Calculated properties

compound & system & method & remark & thermochemical threshold energy at 0 K [eV] \\
\hline
gas-phase dissociative attachment (e + C$_{2}$F$_{5}$Cl → F + CF$_{2}$ClCF$_{2}$⁻, anion made up of weakly associated fragments) & parent molecule: chloropentafluoroethane & B2GP-PLYP-D3(BJ)//ωB97X-D3(BJ) & not checked against measurements & 2.75 \\
gas-phase dissociative ionization e⁻ + Ta(NEt2) → Ta + NEt2⁺ (rearranged) + 2 e⁻ & - & PBE0-D3(BJ)//ωB97X-D3(BJ) & not checked against measurements; an atom's spin-orbit lowering may be too small & 8.69 \\
dissociative electron ionisation of an isolated AlH$_{2}$(OH) molecule into AlH$_{2}$⁺, neutral OH and 2 outgoing electrons & - & B2GP-PLYP-D3(BJ)//ωB97X-D3(BJ) & not checked against measurements & 12.58 \\
gas-phase dissociative ionization e⁻ + Ta(NtBu)(OH)3 → Ta(NtBu)(OH)2 + OH⁺ + 2 e⁻ & - & B2GP-PLYP-D3(BJ)//ωB97X-D3(BJ) & not checked against measurements & 18.39 \\
Cl⁻ formation from gaseous IrOCl$_{3}$ by electron-induced ion-pair dissociation, leaving IrOCl$_{2}$⁺ & - & CCSD(T)//ωB97X-D3(BJ) & not checked against measurements; some of this molecule's thresholds have a large triples correction & 8.12 \\
gas-phase dissociative ionization e⁻ + n-C3F7I → CF2ICF2⁺ + CF3 + 2 e⁻ & parent molecule: heptafluoro-1-iodopropane & B2GP-PLYP-D3(BJ)//ωB97X-D3(BJ) & this method's mean absolute error is over its lab check's limit & 12.24 \\
gas-phase reaction e + TiOCl$_{2}$ → TiOCl + Cl⁺ + 2e & - & r2SCAN-D4//ωB97X-D3(BJ) & not checked against measurements & 17.80 \\
reaction TaOBr(g) + e⁻ → TaBr⁺(g) + O(g) + 2e⁻ & - & CCSD(T)//ωB97X-D3(BJ) & not checked against measurements; a ground state's spin is unsure & 15.38 \\